At the RPBE-D3//r2SCAN+rVV10 level, CF2 adsorbed on Si(111) with monolayer OH termination of the top Si atoms (coverage 0.87 per nm², intact) (remark: not checked against measurements; an idealized termination; at best metastable, as a reacted form is lower in r2SCAN+rVV10) shows an adsorption energy (negative if bound) of -0.31 eV.
According to r²SCAN, an O atom (bonded to 2 In and 1 Ga at 1.83 to 2.16 Å) in non-crystalline In–Ga–Zn oxide with [In]:[Ga]:[Zn] = 2:1:3 (defect-free, quenched sample 5) (remark: such values missed their lab check; a learned potential made the glass) has a quadrupole coupling C_Q of ¹⁷O of 3.85 MHz and a field-gradient asymmetry η of 0.81.
At the r²SCAN level, the Be-H pair (Be_B–H_i) in cubic BAs in F-43m, No. 216 (charge 0, Cs symmetry, local vibrational mode: the 2nd highest of 5, mainly a stretch of As-H) shows an isotope shift of the harmonic wavenumber (D in place of the defect's H) of -318.9 cm-1 and a harmonic H/D wavenumber ratio (D in place of the defect's H) of 1.349.
According to ωB97M-V/C-PCM//B3LYP-D4, the joint attack of H3PO4 and H3O⁺ in water that cleaves the Si–O bond of Si(OH)3-OGe(OH)3 (a molecular model of SiGe oxide) (3 further explicit waters, etchant at 1 mol/L, its parts already together, associative path) (remark: this method missed its lab check; in ωB97M-V/SMD it lies below a neighboring minimum, so is no barrier from that side) has a Gibbs energy of the first transition state relative to the separated reactants (Si-O forms, 25 °C) of 45.1 kJ/mol and a Gibbs energy of the third transition state relative to the separated reactants (Si-O breaks, 25 °C) of 65.4 kJ/mol.